Relaxed structures from a DFT study of Be on Si's site at the Lomer edge dislocation in Si (Fd-3m)

They can include metastable forms and reference structures, such as a clean host or a free molecule. Learned potentials proposed many of the starting structures, and made any amorphous part.

The defect in the dipole's cell (BeSi559, charge +2), relaxed in r2SCAN:
560
Lattice="19.118 -19.3038 -1.9265 19.1181 19.3038 1.9234 0 0 15.3992" pbc="T T T"
Si 29.314 -4.509 -0.115
Si 26.647 -0.574 -0.05
Si 19.209 -17.255 -0.003
Si 21.219 -15.868 -0.005
Si 17.388 -15.847 -0.004
Si 15.908 -11.687 -0.006
Si 19.641 -11.741 -0.006
Si 23.479 -11.728 -0.005
Si 12.133 -11.565 -0.004
Si 25.454 -10.358 -0.006
Si 14.059 -10.3 -0.005
Si 17.794 -10.321 -0.007
Si 21.56 -10.342 -0.006
Si 8.272 -6.478 0
Si 12.115 -6.477 -0.002
Si 15.828 -6.31 -0.005
Si 19.537 -6.187 -0.007
Si 23.412 -6.153 -0.007
Si 27.389 -6.006 -0.002
Si 31.237 -6.008 0.002
Si 10.194 -5.242 -0.001
Si 6.487 -5.024 0.001
Si 13.902 -5.024 -0.003
Si 17.585 -4.809 -0.005
Si 21.407 -4.798 -0.008
Si 25.308 -4.73 -0.021
Si 33.318 -4.731 -0.016
Si 9.004 -1.244 -0.001
Si 11.384 -1.245 0
Si 5.421 -0.763 0.001
Si 14.966 -0.763 -0.003
Si 1.553 -0.706 0.002
Si 18.837 -0.706 -0.004
Si 22.718 -0.666 -0.009
Si 35.91 -0.665 -0.005
Si 31.982 -0.574 -0.046
Si 18.843 -18.595 1.921
Si 17.594 -14.493 1.921
Si 21.406 -14.498 1.92
Si 19.539 -13.109 1.92
Si 23.402 -13.131 1.92
Si 15.831 -13.001 1.918
Si 10.194 -9.02 1.924
Si 14.057 -9.015 1.92
Si 17.794 -8.983 1.918
Si 21.562 -8.949 1.918
Si 25.459 -8.927 1.922
Si 29.313 -8.913 1.921
Si 8.259 -7.753 1.925
Si 12.131 -7.753 1.922
Si 15.905 -7.623 1.92
Si 19.638 -7.556 1.918
Si 23.479 -7.561 1.916
Si 27.375 -7.469 1.908
Si 10.193 -3.996 1.924
Si 6.587 -3.723 1.926
Si 13.801 -3.723 1.921
Si 17.382 -3.454 1.919
Si 21.217 -3.428 1.917
Si 25.174 -3.339 1.909
Si 33.454 -3.34 1.915
Si 29.313 -3.144 1.881
Si 8.507 -2.478 1.923
Si 11.881 -2.479 1.925
Si 4.989 -2.093 1.926
Si 15.399 -2.093 1.922
Si 19.203 -2.047 1.921
Si 23.07 -2.016 1.917
Si 35.557 -2.016 1.919
Si 27.074 -1.893 1.899
Si 31.553 -1.894 1.901
Si 7.945 1.899 1.924
Si 12.443 1.899 1.924
Si 3.949 2.023 1.924
Si 16.441 2.022 1.924
Si 20.3 2.049 1.923
Si 24.097 2.088 1.92
Si 34.532 2.089 1.919
Si 27.626 2.461 1.911
Si 31.002 2.459 1.912
Si 10.194 3.119 1.924
Si 6.05 3.349 1.923
Si 14.339 3.347 1.925
Si 18.289 3.435 1.926
Si 22.121 3.456 1.929
Si 25.708 3.709 1.925
Si 32.92 3.709 1.917
Si 29.315 3.98 1.919
Si 8.262 7.494 1.923
Si 12.127 7.493 1.924
Si 16.029 7.574 1.926
Si 19.868 7.561 1.927
Si 23.601 7.616 1.926
Si 27.376 7.738 1.923
Si 10.195 8.942 1.921
Si 14.054 8.944 1.924
Si 17.948 8.96 1.927
Si 21.714 8.982 1.928
Si 25.449 9.003 1.926
Si 29.313 9.003 1.922
Si 23.678 12.993 1.927
Si 16.096 13.149 1.926
Si 19.97 13.115 1.929
Si 18.101 14.505 1.926
Si 21.921 14.493 1.927
Si 19.206 -17.256 3.848
Si 21.217 -15.869 3.844
Si 17.385 -15.85 3.844
Si 15.907 -11.687 3.844
Si 19.641 -11.74 3.844
Si 23.477 -11.73 3.846
Si 12.132 -11.566 3.847
Si 25.452 -10.362 3.845
Si 14.059 -10.301 3.845
Si 17.794 -10.321 3.843
Si 21.56 -10.341 3.844
Si 12.116 -6.477 3.847
Si 15.829 -6.31 3.844
Si 19.537 -6.188 3.843
Si 23.406 -6.16 3.842
Si 27.359 -6.03 3.84
Si 31.268 -6.031 3.843
Si 10.194 -5.242 3.849
Si 13.902 -5.024 3.847
Si 17.586 -4.809 3.844
Si 21.406 -4.798 3.843
Si 25.298 -4.732 3.839
Si 33.329 -4.733 3.844
Si 29.314 -4.557 3.835
Si 9.003 -1.244 3.848
Si 11.384 -1.245 3.849
Si 14.968 -0.763 3.847
Si 18.84 -0.707 3.846
Si 22.722 -0.669 3.843
Si 35.906 -0.669 3.847
Si 26.667 -0.558 3.834
Si 31.96 -0.558 3.837
Si 7.55 0.549 3.849
Si 12.838 0.549 3.849
Si 3.607 0.671 3.848
Si 16.782 0.67 3.849
Si 20.664 0.709 3.848
Si 24.541 0.762 3.846
Si 34.086 0.762 3.843
Si 28.122 1.238 3.844
Si 30.505 1.237 3.845
Si 10.194 4.58 3.849
Si 6.177 4.746 3.848
Si 25.602 5.012 3.848
Si 33.026 5.012 3.842
Si 29.314 5.226 3.844
Si 8.235 6.046 3.848
Si 12.154 6.045 3.849
Si 27.391 6.462 3.848
Si 31.237 6.463 3.844
Si 16.03 11.741 3.848
Si 12.134 11.833 3.837
Si 20.305 17.257 3.849
Si 8.272 -6.478 3.85
Si 6.486 -5.024 3.851
Si 5.42 -0.763 3.851
Si 1.549 -0.707 3.852
Si 14.212 4.745 3.85
Si 18.102 4.805 3.851
Si 21.916 4.809 3.852
Si 16.105 6.171 3.851
Si 19.97 6.193 3.853
Si 23.677 6.303 3.852
Si 21.714 10.32 3.853
Si 25.45 10.288 3.851
Si 14.05 10.375 3.852
Si 17.946 10.352 3.852
Si 19.87 11.746 3.853
Si 23.603 11.68 3.852
Si 22.124 15.849 3.852
Si 18.292 15.876 3.851
Si 18.843 -18.595 5.772
Si 17.593 -14.493 5.769
Si 21.405 -14.499 5.77
Si 19.539 -13.109 5.768
Si 23.4 -13.134 5.77
Si 15.831 -13.001 5.769
Si 10.195 -9.019 5.774
Si 14.057 -9.015 5.77
Si 17.794 -8.983 5.768
Si 21.561 -8.95 5.769
Si 25.457 -8.927 5.771
Si 29.313 -8.918 5.772
Si 8.259 -7.753 5.775
Si 12.131 -7.753 5.772
Si 15.905 -7.623 5.769
Si 19.638 -7.556 5.768
Si 23.478 -7.561 5.77
Si 27.379 -7.47 5.771
Si 10.193 -3.996 5.774
Si 6.586 -3.723 5.776
Si 13.802 -3.723 5.771
Si 17.383 -3.454 5.769
Si 21.217 -3.429 5.768
Si 25.17 -3.341 5.769
Si 33.457 -3.342 5.775
Si 29.314 -3.119 5.772
Si 8.506 -2.478 5.773
Si 11.881 -2.479 5.774
Si 4.988 -2.094 5.775
Si 15.4 -2.093 5.772
Si 19.203 -2.047 5.772
Si 23.068 -2.016 5.771
Si 35.558 -2.016 5.774
Si 27.068 -1.892 5.771
Si 31.56 -1.893 5.773
Si 7.945 1.899 5.774
Si 12.443 1.898 5.774
Si 3.947 2.022 5.774
Si 16.442 2.021 5.774
Si 20.302 2.048 5.773
Si 24.103 2.086 5.773
Si 34.524 2.086 5.771
Si 27.626 2.468 5.771
Si 31.002 2.467 5.773
Si 10.194 3.119 5.774
Si 6.049 3.348 5.772
Si 14.339 3.346 5.775
Si 18.29 3.434 5.776
Si 22.124 3.453 5.777
Si 25.707 3.714 5.776
Si 32.92 3.714 5.768
Si 29.314 3.986 5.772
Si 8.262 7.492 5.773
Si 12.128 7.491 5.775
Si 16.031 7.572 5.777
Si 19.867 7.562 5.777
Si 23.601 7.616 5.777
Si 27.377 7.737 5.774
Si 10.195 8.939 5.771
Si 14.056 8.94 5.775
Si 17.948 8.96 5.777
Si 21.714 8.982 5.778
Si 25.45 9.002 5.776
Si 29.314 9.003 5.772
Si 23.678 12.994 5.777
Si 16.103 13.142 5.776
Si 19.971 13.114 5.778
Si 18.102 14.505 5.776
Si 21.921 14.493 5.776
Si 19.208 -17.255 7.699
Si 21.218 -15.869 7.695
Si 17.387 -15.847 7.692
Si 15.907 -11.687 7.694
Si 19.64 -11.741 7.694
Si 23.477 -11.731 7.694
Si 12.133 -11.565 7.698
Si 25.452 -10.362 7.696
Si 14.059 -10.3 7.695
Si 17.794 -10.321 7.693
Si 21.559 -10.342 7.694
Si 8.272 -6.478 7.7
Si 12.116 -6.477 7.697
Si 15.829 -6.31 7.694
Si 19.537 -6.188 7.693
Si 23.406 -6.16 7.696
Si 27.359 -6.03 7.702
Si 31.268 -6.031 7.704
Si 10.194 -5.242 7.698
Si 6.486 -5.024 7.7
Si 13.902 -5.024 7.696
Si 17.586 -4.809 7.695
Si 21.406 -4.798 7.695
Si 25.298 -4.732 7.7
Si 33.329 -4.733 7.705
Si 29.313 -4.557 7.71
Si 9.003 -1.244 7.698
Si 11.384 -1.245 7.699
Si 5.419 -0.763 7.701
Si 14.968 -0.763 7.697
Si 1.549 -0.707 7.702
Si 18.84 -0.707 7.696
Si 22.721 -0.669 7.698
Si 35.905 -0.669 7.702
Si 26.667 -0.558 7.707
Si 31.96 -0.558 7.711
Si 7.55 0.549 7.699
Si 12.838 0.549 7.699
Si 3.607 0.671 7.698
Si 16.782 0.67 7.699
Si 20.664 0.709 7.7
Si 24.541 0.761 7.701
Si 34.086 0.762 7.698
Si 28.121 1.238 7.7
Si 30.505 1.237 7.7
Si 10.194 4.579 7.699
Si 6.176 4.745 7.697
Si 14.212 4.744 7.7
Si 18.103 4.804 7.701
Si 21.915 4.809 7.7
Si 25.602 5.011 7.702
Si 33.026 5.012 7.696
Si 29.314 5.226 7.7
Si 8.235 6.044 7.698
Si 12.154 6.044 7.699
Si 16.106 6.168 7.701
Si 19.969 6.193 7.701
Si 23.677 6.303 7.703
Si 27.391 6.462 7.7
Si 31.236 6.463 7.696
Si 21.714 10.32 7.703
Si 25.45 10.288 7.701
Si 14.052 10.375 7.701
Si 17.947 10.351 7.703
Si 16.031 11.741 7.702
Si 19.869 11.746 7.703
Si 23.603 11.68 7.701
Si 12.13 11.833 7.7
Si 22.123 15.849 7.703
Si 18.291 15.874 7.703
Si 20.304 17.257 7.699
Si 18.845 -18.595 9.622
Si 17.593 -14.494 9.62
Si 21.406 -14.497 9.62
Si 19.539 -13.109 9.618
Si 23.402 -13.131 9.62
Si 15.831 -13.001 9.618
Si 10.194 -9.019 9.623
Si 14.057 -9.014 9.62
Si 17.794 -8.983 9.618
Si 21.562 -8.95 9.619
Si 25.458 -8.928 9.619
Si 29.313 -8.913 9.624
Si 8.258 -7.753 9.625
Si 12.131 -7.753 9.622
Si 15.905 -7.623 9.619
Si 19.638 -7.557 9.619
Si 23.478 -7.562 9.623
Si 27.375 -7.47 9.634
Si 10.193 -3.996 9.623
Si 6.587 -3.723 9.626
Si 13.801 -3.723 9.621
Si 17.382 -3.454 9.619
Si 21.216 -3.428 9.62
Si 25.174 -3.339 9.629
Si 33.453 -3.339 9.636
Si 8.506 -2.478 9.623
Si 11.881 -2.479 9.624
Si 4.989 -2.093 9.625
Si 15.399 -2.093 9.622
Si 19.202 -2.047 9.622
Si 23.07 -2.017 9.625
Si 35.556 -2.016 9.628
Si 27.074 -1.893 9.643
Si 31.553 -1.894 9.645
Si 7.945 1.899 9.623
Si 12.443 1.898 9.624
Si 3.948 2.022 9.623
Si 16.44 2.022 9.624
Si 20.3 2.048 9.624
Si 24.096 2.088 9.626
Si 34.531 2.089 9.624
Si 27.626 2.46 9.632
Si 31.001 2.46 9.633
Si 10.194 3.119 9.624
Si 6.049 3.348 9.622
Si 14.338 3.346 9.625
Si 18.289 3.434 9.626
Si 22.121 3.456 9.625
Si 25.707 3.709 9.627
Si 32.919 3.709 9.62
Si 29.314 3.98 9.625
Si 8.261 7.492 9.623
Si 12.128 7.491 9.624
Si 16.031 7.571 9.625
Si 19.868 7.561 9.627
Si 23.601 7.616 9.627
Si 27.376 7.738 9.624
Si 10.195 8.939 9.627
Si 14.056 8.94 9.626
Si 17.948 8.959 9.628
Si 21.714 8.982 9.628
Si 25.449 9.003 9.626
Si 29.313 9.003 9.622
Si 23.678 12.994 9.627
Si 16.103 13.143 9.629
Si 19.971 13.115 9.629
Si 18.102 14.505 9.629
Si 21.921 14.493 9.627
Si 29.312 -3.144 9.663
Si 19.209 -17.254 11.547
Si 21.219 -15.868 11.544
Si 17.386 -15.849 11.543
Si 15.907 -11.687 11.544
Si 19.641 -11.741 11.543
Si 23.479 -11.728 11.545
Si 12.133 -11.565 11.547
Si 25.454 -10.359 11.547
Si 14.059 -10.3 11.545
Si 17.794 -10.321 11.543
Si 21.56 -10.342 11.544
Si 8.272 -6.478 11.55
Si 12.115 -6.477 11.547
Si 15.828 -6.31 11.544
Si 19.537 -6.187 11.543
Si 23.412 -6.153 11.545
Si 27.388 -6.007 11.543
Si 31.237 -6.007 11.546
Si 10.194 -5.242 11.548
Si 13.902 -5.024 11.546
Si 17.585 -4.809 11.545
Si 21.406 -4.799 11.546
Si 9.003 -1.244 11.548
Si 11.384 -1.245 11.549
Si 14.966 -0.763 11.547
Si 18.837 -0.707 11.546
Si 22.718 -0.666 11.549
Si 7.55 0.55 11.549
Si 12.837 0.549 11.549
Si 3.608 0.671 11.548
Si 16.78 0.67 11.549
Si 20.662 0.708 11.549
Si 24.543 0.761 11.545
Si 34.084 0.762 11.542
Si 10.194 4.58 11.549
Si 6.177 4.746 11.547
Si 14.212 4.744 11.55
Si 33.026 5.01 11.546
Si 29.314 5.228 11.548
Si 8.235 6.046 11.549
Si 27.39 6.462 11.549
Si 31.237 6.463 11.545
Si 14.05 10.375 11.549
Si 20.305 17.258 11.55
Si 6.486 -5.024 11.55
Si 25.307 -4.73 11.56
Si 33.318 -4.731 11.566
Si 5.421 -0.763 11.55
Si 1.552 -0.706 11.552
Si 35.909 -0.665 11.554
Si 26.646 -0.574 11.591
Si 31.981 -0.574 11.594
Si 28.119 1.213 11.551
Si 30.507 1.213 11.551
Si 18.101 4.805 11.551
Si 21.915 4.808 11.551
Si 25.601 5.01 11.552
Si 12.154 6.045 11.55
Si 16.104 6.171 11.551
Si 19.969 6.193 11.552
Si 23.677 6.302 11.553
Si 21.714 10.32 11.553
Si 25.45 10.288 11.551
Si 17.946 10.352 11.553
Si 16.029 11.741 11.555
Si 19.869 11.746 11.554
Si 23.603 11.68 11.551
Si 12.133 11.833 11.563
Si 22.124 15.849 11.553
Si 18.291 15.876 11.555
Si 29.312 -4.509 11.66
Si 18.846 -18.595 13.471
Si 17.594 -14.494 13.469
Si 21.407 -14.497 13.47
Si 19.539 -13.109 13.468
Si 23.402 -13.131 13.47
Si 15.831 -13.001 13.467
Si 10.194 -9.019 13.473
Si 14.057 -9.014 13.47
Si 17.794 -8.983 13.467
Si 21.563 -8.948 13.468
Si 25.464 -8.92 13.47
Si 29.313 -8.907 13.472
Si 8.258 -7.753 13.474
Si 12.131 -7.753 13.472
Si 15.905 -7.623 13.469
Si 19.638 -7.556 13.468
Si 23.48 -7.56 13.469
Si 27.379 -7.458 13.471
Si 10.193 -3.997 13.473
Si 6.588 -3.723 13.476
Si 13.799 -3.723 13.471
Si 17.378 -3.454 13.468
Si 21.209 -3.425 13.468
Si 25.181 -3.301 13.468
Si 33.446 -3.301 13.476
Be 29.314 -3.109 13.472
Si 8.507 -2.478 13.473
Si 11.88 -2.479 13.474
Si 4.992 -2.093 13.475
Si 15.396 -2.093 13.472
Si 19.197 -2.047 13.472
Si 23.066 -2.023 13.471
Si 27.145 -1.952 13.47
Si 35.561 -2.024 13.473
Si 31.484 -1.949 13.473
Si 7.945 1.9 13.473
Si 12.443 1.899 13.474
Si 3.949 2.023 13.473
Si 16.44 2.022 13.473
Si 20.299 2.049 13.473
Si 24.097 2.084 13.473
Si 34.531 2.085 13.471
Si 27.63 2.459 13.471
Si 30.999 2.458 13.472
Si 10.194 3.119 13.474
Si 6.05 3.349 13.472
Si 14.338 3.347 13.475
Si 18.289 3.435 13.476
Si 22.123 3.453 13.477
Si 25.709 3.705 13.476
Si 32.918 3.706 13.468
Si 29.315 3.982 13.472
Si 8.262 7.494 13.473
Si 12.127 7.493 13.474
Si 16.029 7.574 13.476
Si 19.867 7.561 13.477
Si 23.6 7.616 13.477
Si 27.376 7.738 13.474
Si 10.195 8.942 13.476
Si 14.054 8.944 13.477
Si 17.948 8.96 13.478
Si 21.714 8.982 13.478
Si 25.449 9.003 13.475
Si 29.313 9.003 13.472
Si 23.678 12.994 13.477
Si 16.096 13.15 13.479
Si 19.97 13.116 13.478
Si 18.101 14.505 13.479
Si 21.921 14.494 13.477
Si 12.837 0.549 15.399
Si 7.551 0.55 15.398
Si 3.609 0.671 15.398
Si 16.78 0.67 15.399
Si 20.663 0.708 15.398
Si 24.544 0.761 15.401
Si 34.085 0.762 15.398
Si 28.12 1.213 15.392
Si 30.508 1.213 15.393
Si 10.194 4.58 15.398
Si 6.177 4.746 15.397
Si 14.212 4.745 15.4
Si 18.101 4.805 15.4
Si 21.915 4.808 15.4
Si 25.601 5.01 15.398
Si 33.026 5.01 15.392
Si 29.314 5.228 15.395
Si 8.235 6.046 15.398
Si 12.154 6.045 15.399
Si 16.105 6.171 15.401
Si 19.97 6.193 15.402
Si 23.677 6.302 15.402
Si 27.39 6.462 15.398
Si 31.238 6.463 15.394
Si 21.713 10.32 15.403
Si 25.45 10.288 15.4
Si 14.044 10.383 15.4
Si 17.945 10.353 15.402
Si 16.029 11.742 15.401
Si 19.869 11.746 15.403
Si 23.603 11.68 15.401
Si 12.129 11.846 15.4
Si 22.129 15.849 15.402
Si 18.299 15.879 15.403
Si 20.31 17.257 15.399
